Simulation summary

Q: What does rev-vdW-DF2 give for the band of the O-H stretch of hydrogen-bonded OH bonded to Hf and Si (one mode per cell) at the reacting site before the step O-HfCl3* + Me2NNH2 → O-HfCl2(NHNMe2)* + HCl (earlier: HfCl4 binds at O-H and loses Cl as HCl) on hydroxylated (101) face of α-cristobalite SiO2 with 4.9 OH nm⁻² present as single silanols (1.6 nm² per periodic cell) (remark: such values missed their lab check in r2SCAN+rVV10)?
A: The harmonic vibrational wavenumber ν̃ is 3392 1/cm.